Calculated properties

Formula, Symmetry, System, Functional, Remark, Net spin moment of the cell [μB], Largest spin moment on one atom [μB]
wurtzite AlN, P63mc, "neutral N vacancy, 48-atom cell", PBEsol, -, 0.999, 0.086
Be3CuO4, Amm2, "N at the O position (N(O)) (next to 4 Be), substituted fraction x = 1/16", HSE06, -, 5, 0.822
InGaSSe, P3m1, "Cl at the S position (Cl(S)) (next to 3 In), substituted fraction x = 1/8", revPBE+D3(BJ), "doubtful: the moment doesn't fit the electron count, so bands are partly filled on this k-mesh", 0.556, 0.132
HfSnGe2O8, C2, "neutral Ge vacancy (site 1 of 2), 24-atom cell", r²SCAN, -, 4, 0.691
2H-tungsten(IV) selenide, -, "neutral vacant W site (Vac(W)), periodic cell with 24 atoms", r2SCAN+rVV10, doubtful, 0.184, 0.029
zinc-blende CdS, F-43m, "neutral Cd vacancy, 32-atom cell", PBE, "doubtful: the moment doesn't fit the electron count, so bands are partly filled on this k-mesh", 0.885, 0.094
ordered Hg0.5Mg0.5Se, P6_3mc, "Sb at the Se position (Sb(Se)) (next to 1 Hg and 3 Mg), substituted fraction x = 1/16", PBEsol, "doubtful: the moment doesn't fit the electron count, so bands are partly filled on this k-mesh", 0.780, 0.180
ordered Ge0.75Si0.25O2, C2/m, "neutral vacant Si site (Vac(Si)), periodic cell with 48 atoms", r2SCAN+rVV10, -, 4, 0.642
KNaMg2As2, P4mm, "neutral Na-on-Mg antisite (Na(Mg)), periodic cell with 24 atoms", PBEsol, doubtful, 0.332, 0.046
kochkarite (PbBi4Te7), P-3m1, "neutral Bi vacancy (site 2 of 2), 36-atom cell", PBE+D3(BJ), "doubtful: the moment doesn't fit the electron count, so bands are partly filled on this k-mesh", 1.223, 0.102
ordered Ga0.25Al0.75N, P3m1, "C at the N position (C(N)) (site 4 of 4), doped with 25% carbon and biaxially strained by +3% in the (0001) plane", r2SCAN+D3(BJ), "doubtful: the moment doesn't fit the electron count, so bands are partly filled on this k-mesh", 0.802, 0.388
ordered Sn0.5Si0.5O2, Cmmm, "Bi at the Si position (Bi(Si)), substituted fraction x = 1/4", LDA, doubtful, 0.122, 0.038